First-principles data

[LAK] PtPd2In [P4/mmm, tetragonal]: formation energy = -0.45 eV/atom
[MACE-MPA-0 (machine-learned potential)] AgAlTe2 [Pna21]: formation energy = -0.39 eV/atom
[r²SCAN-L] Ti3NbRu2 [P4/mmm, tetragonal]: formation energy = -0.51 eV/atom
[PET-OMAD-S (machine-learned potential)] RbCl3 [R-3m, rhombohedral]: formation energy = -1.06 eV/atom
[rSCAN] Mg2Zn3Se3Te2 [Cm, monoclinic] (remark: doubtful: it includes the strain energy of another functional's geometry): formation energy = -0.93 eV/atom
[DFT-HSE06] Ag2CoSiTe4 [I-42m, tetragonal] (remark: doubtful: it includes the strain energy of another functional's geometry): formation energy = -0.23 eV/atom
[WC] LaCuPO [R-3m] (remark: doubtful: it includes the strain energy of another functional's geometry): formation energy = -1.80 eV/atom
[DFT-r2SCAN] RbPbBr3 [R-3c, rhombohedral]: formation energy = -1.56 eV/atom
[DFT (LDA)] Ti4AlGa [Cmmm]: formation energy = -0.32 eV/atom
[PET-OMat-S (machine-learned potential)] Ga5Al2As3Sb4 [R3m, rhombohedral]: formation energy = -0.22 eV/atom
[DFT-PBEsol] VGa2 [Fddd, orthorhombic]: formation energy = -0.08 eV/atom
[DFT-r2SCAN] CuW3 [Immm, orthorhombic]: formation energy = 0.37 eV/atom
[DFT-PBEsol] Tl2NaLaF6 [I4/m, tetragonal]: formation energy = -2.82 eV/atom
[HSE06+D3(BJ)] TaS2 [P-6m2, hexagonal] (remark: doubtful: it includes the strain energy of another functional's geometry): formation energy = -1.24 eV/atom [experiment: TaS2 (hexagonal): formation enthalpy -354 kJ/mol (298 K)]
[SevenNet-0 (machine-learned potential)] Ag7Al [Fmmm, orthorhombic]: formation energy = -0.04 eV/atom
[PET-OMAD-S (machine-learned potential)] Hf2WPt [P4/mmm]: formation energy = -0.54 eV/atom